Calculated properties

r2SCAN+rVV10 gives CsPuGeTe3 [P21/m] a hole effective mass along b of 0.94 m_0, a hole effective mass at 4 degrees from the direction perpendicular to the ab plane of 4.3 m_0 and a hole effective mass at 4 degrees from the crystallographic a direction of 20 m_0. r2SCAN+rVV10 predicts that Tm2TbCs3Te6 [C2/m] has a hole effective mass along b of 0.37 m_0, a hole mass along the a-axis of 0.37 m_0 and an effective hole mass along the ab-plane normal of 2.8 m_0.